hybrid DFT (HSE06) gives the (100) face of In3P2As (C2) (18.9 Å thick film) a theoretical band gap of 1.41 eV.